When a regular Si-Si bond with added O near the interface of nitrided SiO2 on Si(001) (Si side of interface 1, d = 1.2 Å) is calculated with HISS (remark: one site in one model; shallow levels aren't counted), the defect charge stable across the Si bandgap is 0.00 e.